Compound	System	Theory	Remark	Ē_seg per solute atom from the most stable bulk Ru site, negative if bound [eV]
Cl at the asymmetric 70° grain boundary (10 -6 -4 1)/(8 -6 -2 -9) in hcp Ru	lowest arrangement found, 1.99 solute atoms per nm²	RPBE	not checked against measurements; the solute changed the boundary's structure	-3.16